First-principles data

Calculations on the Ru3(CO)12/N2O thermal ALD process for Ru on Ru(0001) (doses: 10 Pa for 2 s then 100 Pa for 10 s, with 5 s purges) with a mean-field microkinetic model on optB88-vdW//rev-vdW-DF2 (worse than guessing on published processes) (remark: this model missed its lab check; the model has no sink for the precursor's carbon, so any that stays limits growth; unlimited, CVD-like growth from an endless supply of gas, with solid C favoured) yield a net Ru growth per cycle at 100 °C of 3.0 atoms/nm², a net Ru growth per cycle at 200 °C of 3200 atoms/nm², a net Ru growth per cycle at 300 °C of 250000 atoms/nm² and a net Ru growth per cycle at 400 °C of 140000 atoms/nm².